{"formula": "Ba3SrTa2O9", "sg": "P63/m", "case": "holes", "xc": "HSE06 with spin–orbit coupling", "remark": "The holes are so heavy that they may hop rather than move in bands, which the calculation assumes", "Seebeck coefficient at 300 K (doping 1e+18 per cm³) [μV/K]": 801, "Seebeck coefficient at 300 K (doping 1e+19 per cm³) [μV/K]": 602, "Seebeck coefficient at 300 K (doping 1e+20 per cm³) [μV/K]": 403, "Seebeck coefficient at 300 K (doping 1e+21 per cm³) [μV/K]": 200}
{"formula": "YAgCr2O8", "sg": "I-4", "case": "electrons", "xc": "HSE06 with spin–orbit coupling", "Seebeck coefficient at 300 K (doping 1e+18 per cm³) [μV/K]": -594, "Seebeck coefficient at 300 K (doping 1e+19 per cm³) [μV/K]": -396, "Seebeck coefficient at 300 K (doping 1e+20 per cm³) [μV/K]": -202, "Seebeck coefficient at 300 K (doping 1e+21 per cm³) [μV/K]": -52}
{"formula": "Ir1 O6 Y3", "sg": "R-3", "case": "holes", "xc": "HSE06 with spin–orbit coupling", "remark": "The holes are so heavy that they may hop rather than move in bands, which the calculation assumes", "Seebeck coefficient at 300 K (doping 1e+18 per cm³) [μV/K]": 764, "Seebeck coefficient at 300 K (doping 1e+19 per cm³) [μV/K]": 565, "Seebeck coefficient at 300 K (doping 1e+20 per cm³) [μV/K]": 366, "Seebeck coefficient at 300 K (doping 1e+21 per cm³) [μV/K]": 156}
{"formula": "As1 P1 Si1 Zn1", "sg": "Cc", "case": "electrons", "xc": "r2SCAN with spin–orbit coupling", "Seebeck coefficient at 300 K (doping 1e+18 per cm³) [μV/K]": -435, "Seebeck coefficient at 300 K (doping 1e+19 per cm³) [μV/K]": -252, "Seebeck coefficient at 300 K (doping 1e+20 per cm³) [μV/K]": -122, "Seebeck coefficient at 300 K (doping 1e+21 per cm³) [μV/K]": -34}
{"formula": "Hg1 Se4 Sn1 Tl2", "sg": "I-42m", "case": "holes", "xc": "HSE06 with spin–orbit coupling", "Seebeck coefficient at 300 K (doping 1e+18 per cm³) [μV/K]": 410, "Seebeck coefficient at 300 K (doping 1e+19 per cm³) [μV/K]": 219, "Seebeck coefficient at 300 K (doping 1e+20 per cm³) [μV/K]": 71}
{"formula": "Mg1 O3 Zn2", "sg": "Cc", "case": "electrons", "xc": "HSE06 with spin–orbit coupling", "Seebeck coefficient at 300 K (doping 1e+18 per cm³) [μV/K]": -339, "Seebeck coefficient at 300 K (doping 1e+19 per cm³) [μV/K]": -156, "Seebeck coefficient at 300 K (doping 1e+20 per cm³) [μV/K]": -43}
{"formula": "half-Heusler HoNiSb", "case": "holes", "xc": "HSE", "Seebeck coefficient at 300 K (doping 1e+18 per cm³) [μV/K]": 443, "Seebeck coefficient at 300 K (doping 1e+19 per cm³) [μV/K]": 250, "Seebeck coefficient at 300 K (doping 1e+20 per cm³) [μV/K]": 90, "Seebeck coefficient at 300 K (doping 1e+21 per cm³) [μV/K]": 23}
{"formula": "potassium magnesium trichloride", "sg": "P4/mbm", "case": "electrons", "xc": "HSE06 with spin–orbit coupling", "Seebeck coefficient at 300 K (doping 1e+18 per cm³) [μV/K]": -374, "Seebeck coefficient at 300 K (doping 1e+19 per cm³) [μV/K]": -187, "Seebeck coefficient at 300 K (doping 1e+20 per cm³) [μV/K]": -55}